Computed values

cubic Au₃TaTe₄ (P4̄3m), temperature: 300; derived from AMSET without the carriers' screening of phonons (r2SCAN's bands fitted to HSE06's, with spin-orbit coupling), and from the phonons' Boltzmann equation (r2SCAN+rVV10); ZT_max (p-type, T = 300 K, calculated κph): 0.22
triclinic KAg₃Sn₄Ge₃Si₃As₁₂ (P1); derived from AMSET without the carriers' screening of phonons (r2SCAN's bands fitted to HSE06's, with spin-orbit coupling), and from the phonons' Boltzmann equation (r2SCAN+rVV10); ZT_max (p-type, T = 300 K, calculated κph): 0.51
Cu2CdP8 (P1); derived from AMSET without the carriers' screening of phonons (r2SCAN's bands fitted to HSE06's, with spin-orbit coupling), and from the phonons' Boltzmann equation (r2SCAN+rVV10); ZT_max (p-type, T = 300 K, calculated κph): 0.16
monoclinic Sn₃S₄ (C2/m); derived from AMSET without the carriers' screening of phonons (r2SCAN's bands fitted to HSE06's, with spin-orbit coupling), and from the phonons' Boltzmann equation (r2SCAN+rVV10); ZT_max (p-type, T = 300 K, calculated κph): 0.09
rhombohedral Ge₁₃Te₁₀S₃ (R3), temperature: 300; derived from AMSET without the carriers' screening of phonons (r2SCAN's bands fitted to HSE06's, with spin-orbit coupling), and from the phonons' Boltzmann equation (r2SCAN+rVV10); ZT_max (p-type, T = 300 K, calculated κph): 0.48
Ag3TaTe4 (P-43m), temperature: 300, bands: hse06, carriers: holes, doping: 19; derived from AMSET without the carriers' screening of phonons (r2SCAN's bands fitted to HSE06's, with spin-orbit coupling), and from the phonons' Boltzmann equation (r2SCAN+rVV10); ZT_max (p-type, T = 300 K, calculated κph): 0.17
tetragonal BaGe₂As₂ (P4₂mc), temperature: 300; derived from AMSET without the carriers' screening of phonons (r2SCAN's bands fitted to HSE06's, with spin-orbit coupling), and from the phonons' Boltzmann equation (r2SCAN); ZT_max (p-type, T = 300 K, calculated κph): 0.07